Computed values

compound & space group & case & theory & remark & isotropic ¹⁷⁷Hf hyperfine coupling a [MHz] & axial ¹⁷⁷Hf hyperfine coupling b (A∥ = a + 2b) [MHz] \\
\hline
HfO2 & Pca21 & F on O's site next to Y on Hf's site, charge -1, spin 1/2, on the O site with 3 Hf at a mean 2.10 Å, about C1 symmetry, nucleus: Hf with 7 O at 2.06 to 2.25 Å, 3.15 Å from the atom with the most spin & HSE & hardly checked against measurements for such a metal; this charge is never the stable one; the electron may be partly the host's own; the orbital term is left out, and may be large; the isotropic part lacks core polarization & -3.01 & 8.36 \\